DFT results

[DD-RSH-CAM] wurtzite aluminum nitride (P63mc, hexagonal), substitutional chromium impurity at the aluminum site (Cr_Al) (remark: this method missed its lab check): highest stable charge q = 1 e, lowest stable defect charge state = -2 e
[r2SCAN with HSE06 band edges] ordered Ga0.125Al0.875N (Cm, monoclinic), substitutional cadmium impurity at the aluminum site (Cd_Al), alloy with ordered site occupancy, 2a crystallographic site with 4 adjacent nitrogen atoms, 1.90 Å away on average (remark: a further charge may be stable; this method missed its lab check): highest stable charge q = 0.00 e, lowest stable defect charge state = -1 e
[r2SCAN+rVV10 with HSE06 band edges] 2H-MoTe2 (P63/mmc), interstitial Mg (remark: a further charge may be stable; a lower state may be missing): highest stable charge q = 2 e, lowest stable defect charge state = 0.00 e
[HSE06] zinc-blende indium(III) antimonide, substitutional sulfur impurity at the antimony site (S_Sb) (remark: a further charge may be stable; this method missed its lab check): highest stable charge q = 1 e, lowest stable defect charge state = 0.00 e
[HSE06] CuAu-ordered GaAlAs2 (P-4m2), interstitial Au, an ordered alloy (remark: a lower state may be missing; this method missed its lab check): highest stable charge q = 1 e, lowest stable defect charge state = -1 e
[DD-RSH-CAM] germanium-I, zinc at an interstitial site (Zn_i) (remark: a charge may not be stable; a lower state may be missing; this method missed its lab check): highest stable charge q = 2 e
[DD-RSH-CAM] zinc-blende gallium(III) arsenide (F-43m, cubic), substitutional iron impurity at the gallium site (Fe_Ga) (remark: this method missed its lab check): highest stable charge q = 0.00 e, lowest stable defect charge state = -1 e
[DD-RSH-CAM] zircon-type hafnium orthosilicate, carbon at an interstitial site (C_i) (remark: a lower state may be missing; this method missed its lab check): highest stable charge q = 4 e, lowest stable defect charge state = -2 e
[HSE06] 2H-molybdenum(IV) sulfide, substitutional bismuth impurity at the sulfur site (Bi_S) (remark: not checked against measurements): highest stable charge q = 0.00 e, lowest stable defect charge state = -1 e
[r2SCAN+rVV10 with HSE06 band edges] zinc-blende indium(III) arsenide (F-43m, cubic), magnesium at an interstitial site (Mg_i) (remark: a further charge may be stable; a lower state may be missing; this method missed its lab check): highest stable charge q = 2 e, lowest stable defect charge state = 0.00 e
[r2SCAN+rVV10 with HSE06 band edges] 2H-molybdenum diselenide, substitutional silicon impurity at the selenium site (Si_Se) (remark: a further charge may be stable): highest stable charge q = 0.00 e, lowest stable defect charge state = -1 e
[r2SCAN with HSE06 band edges] β-gallia (C2/m, monoclinic), substitutional platinum impurity at the gallium site (Pt_Ga), 4i Wyckoff site, 6 O neighbours, mean distance 2.00 Å (remark: a further charge may be stable; the carriers may be the host's own; a charge may not be stable): highest stable charge q = 2 e
[r2SCAN with HSE06 band edges] 4H-silicon carbide, substitutional potassium impurity at the carbon site (K_C), 2b site, CN = 4 (Si), d_avg = 1.88 Å (remark: a lower state may be missing): highest stable charge q = 5 e
[r2SCAN with HSE06 band edges] indium gallium zinc oxide (ZnInGaO4) (R3m, rhombohedral), substitutional selenium impurity at the oxygen site (Se_O), substitutional site 3a, first coordination shell 1 × Ga and 3 × Zn, average site-to-neighbour distance 1.98 Å (remark: a lower state may be missing; a further charge may be stable): highest stable charge q = 6 e, lowest stable defect charge state = 0.00 e
[DD-RSH-CAM] boron carbide (B4C) (Cm, monoclinic), fluorine at an interstitial site (F_i) (remark: a lower state may be missing; this method missed its lab check): highest stable charge q = 1 e, lowest stable defect charge state = -1 e
[DD-RSH-CAM] zinc-blende InP (F-43m), Mo on In's site: highest stable charge q = 1 e, lowest stable defect charge state = 0.00 e